DFT results

[HISS] Ga4TeSeS2 (Pm), sheet, 2 layers (remark: doubtful): ionization potential = 5.84 eV
[DFT-LDA] K2CuVSe4 (100) (Fddd), 5.5 Å thin film: ionization potential = 4.07 eV